Calculated properties

hexagonal HgTe (space group P6_3/mmc, No. 194), cell parameters taken from PbTe / r2SCAN / DOS within ~0.2 eV of E_F 0.593 states/eV per atom / average v_F 4.459 10⁵ m/s
tetragonal Cu4W (space group I4/mmm, No. 139) / PBEsol / DOS within ~0.2 eV of E_F 0.407 states/eV per atom / G_VRH 73.68 GPa / Young's modulus (Voigt–Reuss–Hill average) 196.4 GPa / C11 329.1 GPa / C12 123.9 GPa / C13 157.8 GPa
hexagonal GaAu (space group P-6m2, No. 187) / WC / DOS within ~0.2 eV of E_F 0.282 states/eV per atom / average v_F 11.50 10⁵ m/s
orthorhombic Ir5Cr (space group Cmmm, No. 65), cell parameters taken from CrCu5 / LDA / DOS within ~0.2 eV of E_F 0.770 states/eV per atom
tetragonal Ir2RbAs2 (space group I4/mmm, No. 139) / AM05 / DOS within ~0.2 eV of E_F 0.281 states/eV per atom
rhombohedral Ga2AgLa (space group R-3m, No. 166) / PBEsol / DOS within ~0.2 eV of E_F 0.475 states/eV per atom / average v_F 5.336 10⁵ m/s / G_VRH 35.34 GPa / Young's modulus (Voigt–Reuss–Hill average) 91.55 GPa / C11 143.6 GPa / C12 56.24 GPa
orthorhombic CuYLaGe (space group Amm2, No. 38) / r2SCAN / DOS within ~0.2 eV of E_F 0.863 states/eV per atom / average v_F 2.520 10⁵ m/s / direction-averaged Drude plasma frequency 2.745 eV / product of resistivity and electron mean free path, averaged over directions 18.27 10⁻¹⁶ Ω m²
monoclinic Au4MnZr (space group C2/m, No. 12) / HSE06 / DOS within ~0.2 eV of E_F 0.301 states/eV per atom / spin polarization ratio near the Fermi energy 7.58 % / G_VRH 47.29 GPa / Young's modulus (Voigt–Reuss–Hill average) 127.0 GPa / largest atomic spin magnetic moment 4.547 μB / isotropic Poisson ratio (VRH) 0.342
hexagonal ReW2TaP4 (space group P-6m2, No. 187) / r2SCAN+SOC / DOS within ~0.2 eV of E_F 0.442 states/eV per atom
orthorhombic Ag4SrBa (space group Immm, No. 71), cell parameters taken from BaSrCu4 / HISS / DOS within ~0.2 eV of E_F 0.356 states/eV per atom
L12 Ni3Pt (space group Pm-3m, No. 221) / HSEsol (remark: doubtful: the run may have ended in a false, metastable or unconverged electronic or spin state) / DOS within ~0.2 eV of E_F 0.651 states/eV per atom / spin polarization ratio near the Fermi energy -68.94 % / largest atomic spin magnetic moment 1.040 μB
tetragonal HgZr5 (space group P4/mmm, No. 123), cell parameters taken from Zr5Zn / WC / DOS within ~0.2 eV of E_F 1.289 states/eV per atom
CaNi3In2 (space group P6/mmm) / HSE06 / DOS within ~0.2 eV of E_F 0.267 states/eV per atom
hexagonal MgZn3 (space group P6_3/mmc, No. 194) / rMS-RPBEl / DOS within ~0.2 eV of E_F 0.233 states/eV per atom
tetragonal ZnVSc2 (space group P4/mmm, No. 123), cell parameters taken from Sc2NbZn / PBEsol / DOS within ~0.2 eV of E_F 1.213 states/eV per atom
tetragonal SnZn2Ti (space group P4/mmm, No. 123) / PBEsol / DOS within ~0.2 eV of E_F 0.329 states/eV per atom / average v_F 5.872 10⁵ m/s / G_VRH 63.80 GPa / Young's modulus (Voigt–Reuss–Hill average) 159.8 GPa / C11 192.1 GPa / C12 74.75 GPa
hexagonal InAg2Au3 (space group P-6m2, No. 187), shear strain of +0.75% between the [11-20] and [0001] directions / PBEsol / DOS within ~0.2 eV of E_F 0.280 states/eV per atom / strain-induced change in total energy 0.134 meV/atom / shearing stress 0.293 GPa
tetragonal Ag4TiMg3 (space group P4/mmm, No. 123), cell parameters taken from Mg3ScAg4 / WC / DOS within ~0.2 eV of E_F 0.648 states/eV per atom
HfNiBi (space group F-43m), +3% biaxial strain in the (110) plane / mBEEF / DOS within ~0.2 eV of E_F 0.581 states/eV per atom / average v_F 4.743 10⁵ m/s / strain-induced change in total energy 16.92 meV/atom / average in-plane stress (σ_xx + σ_yy)/2 (tensile > 0) 4.529 GPa
tetragonal SnLa4P (space group P4/mmm, No. 123) / MS2 / DOS within ~0.2 eV of E_F 0.884 states/eV per atom
tetragonal NiCaSiGe2 (space group I4mm, No. 107) / r2SCAN / DOS within ~0.2 eV of E_F 0.304 states/eV per atom / direction-averaged Drude plasma frequency 5.104 eV / in-plane Drude plasma frequency 5.384 eV / unscreened plasma frequency along c 4.492 eV / product of resistivity and electron mean free path, averaged over directions 14.62 10⁻¹⁶ Ω m² / basal-plane ρλ 13.48 10⁻¹⁶ Ω m²
orthorhombic AgRu2W (space group Cmcm, No. 63), cell parameters taken from WRu2Ir / optB88-vdW / DOS within ~0.2 eV of E_F 0.939 states/eV per atom
Sc2In2S (space group R-3m), -1.5% uniaxial strain along [11-20] / r2SCAN / DOS within ~0.2 eV of E_F 0.609 states/eV per atom / strain-induced change in total energy 1.312 meV/atom / σ_uniaxial (tensile > 0) -1.214 GPa
tetragonal NbSrO3 (space group I4/mcm, No. 140) / PBEsol / DOS within ~0.2 eV of E_F 0.262 states/eV per atom
cubic ZnRhRuV (space group F-43m, No. 216) / optB88-vdW / DOS within ~0.2 eV of E_F 0.266 states/eV per atom / average v_F 2.886 10⁵ m/s
tetragonal In3CdBa (space group I4mm, No. 107) / r2SCAN+rVV10 / DOS within ~0.2 eV of E_F 0.340 states/eV per atom
tetragonal Cu2BaP2 (space group P4/nmm, No. 129) / r2SCAN / DOS within ~0.2 eV of E_F 0.388 states/eV per atom
trigonal Os3As2 (space group P-3m1, No. 164), shear strain of +3% between the [0001] and [11-20] directions / HSE06 / DOS within ~0.2 eV of E_F 0.465 states/eV per atom / strain-induced change in total energy 4.574 meV/atom / shearing stress 3.458 GPa
tetragonal ReV3 (space group P4/mmm, No. 123) / mBEEF / DOS within ~0.2 eV of E_F 0.840 states/eV per atom / average v_F 4.855 10⁵ m/s
cubic GaNiMo2 (space group F-43m, No. 216), cell parameters taken from Fe2NiGa / HSE06 (remark: doubtful: the cells may be in different spin or electronic states, so their differences needn't come from the stated change) / DOS within ~0.2 eV of E_F 0.199 states/eV per atom
trigonal NbTa4CN4 (space group P3m1, No. 156) / rSCAN / DOS within ~0.2 eV of E_F 0.271 states/eV per atom
rhombohedral Sn2GaCuO6 (space group R3, No. 146) / vdW-DF-cx (remark: doubtful: the average over energy may be far from the value at the Fermi level itself, and can even change the other way) / DOS within ~0.2 eV of E_F 0.754 states/eV per atom